DFT results

isolated N2 molecule on an unsupported 1H-MoS2 monolayer containing a vacancy of one Mo together with all six of its S neighbours, physically adsorbed
functional: r²SCAN+rVV10
remark: the molecule can also react with the sheet
distance of its centre of mass from the sheet's mid-plane: 3.54 Å
lateral distance of its centre of mass from the defect's centre: 0.29 Å
acute angle between the molecule's axis and the sheet's normal: 34 degrees
Bader charge of the molecule: -0.02 e
shortest distance from the molecule's N to the sheet's S: 3.70 Å
shortest distance from the molecule's N to the sheet's Mo: 4.35 Å

single CH4 on free-standing 1L h-BN (one molecule) with a 13-atom vacancy of the three hexagons about one B, each of the 9 rim atoms bonded to one H, in its physisorption well on the way in
functional: r²SCAN+rVV10
distance of its centre of mass from the sheet's mid-plane: 1.03 Å
lateral distance of its centre of mass from the defect's centre: 0.08 Å
Bader charge of the molecule: 0.00 e
shortest distance from the molecule's H to the sheet's H: 2.42 Å
shortest distance from the molecule's C to the sheet's H: 3.06 Å
longest C-H bond length in the molecule: 1.092 Å

one HF molecule on free-standing graphene with a divacancy whose 4 rim atoms are replaced by N, at the transition state for passing through
functional: r²SCAN+rVV10
distance of its centre of mass from the sheet's mid-plane: 0.04 Å
lateral distance of its centre of mass from the defect's centre: 0.15 Å
acute angle between the line from the molecule's F to its H and the sheet's normal: 67 degrees
Bader charge of the molecule: 0.01 e
shortest distance from the molecule's H to the sheet's N: 1.24 Å
F-H bond length in the molecule: 1.060 Å